According to HSE, one N atom replacing one O atom in a-InGaZnO4 at a reduced density of 5.24 g/cm³ (O position with first-shell Zn at 2.02, 2.04 Å and In at 2.22, 2.23 Å in the undefected host, EF at the CB minimum, (1/2)N2 and (1/2)O2 as energy references) (remark: a learned potential made the glass; not checked against measurements, and a related check on crystals missed; one site in one model) has a formation energy (charge -1) of 3.56 eV.
At the GGA-PBEsol level, the band of the N-C stretch of CH3 bonded to N (mixed with the C-C stretch of CH3 bonded to C; 2 modes per cell) at the reacting site after the step O-H* + O-Hf(NEtMe)3* → (O)2Hf(NEtMe)2* + HNEtMe (earlier: Hf(NEtMe)4 binds at O-H and loses NEtMe as HNEtMe) on amorphous SiO2 with 4.1 OH/nm² (slab model with a cell area of 1.5 nm²) (remark: one small patch, and a learned potential made the glass; the product may have lower forms) shows a mean length of the stretching bonds of 1.453 Å.